SeS [R-3] by DFT (r2SCAN) → ΔE_f 0.0 eV atom⁻¹
Ca2PbSnTe4 [R-3m] by r2SCAN+rVV10 → calculated band-gap energy 1.5 eV
Bi2O3 [P42/n] by DFT (r2SCAN) → ΔE_f -1.3 eV atom⁻¹; vs experimental value: Bi2O3 (monoclinic, P21/c): formation enthalpy = -574 kJ/mol (298 K)
Ag4Mg13In2GeTe20 [I-4] by r2SCAN+rVV10 → ΔE_f -0.7 eV atom⁻¹
Ta5MoTe4 [Cmmm], (010) face by r2SCAN+rVV10 → work function 3.8 eV
InTaO3 [Fd-3m], (331) face by DFT (r2SCAN) (remark: perhaps lowered by a distortion) → specific surface energy 1.0 J m-2
ScBO [R-3m] by r2SCAN+rVV10 → calculated band-gap energy 0.0 eV
SrSn2As2 [R-3m] by DFT (r2SCAN) → magnetic moment per atom 0.0 μB per atom
Sn2Ta2O7 [C2/c], (100) face by r2SCAN+rVV10 → specific surface energy 0.7 J m-2
Zn7In5N8 [P3m1] by r2SCANh → calculated band-gap energy 0.3 eV
CsCaAlTe3 [Cmcm], (010) face by r2SCAN+rVV10 → ionization potential 2.9 eV
beta-Mg2V2O7 by DFT (r2SCAN) → hole polaron level depth (ε_pol − E_VBM) 1.90 eV, STH binding energy 0.73 eV, depth of the self-trapped hole level on O 1.90 eV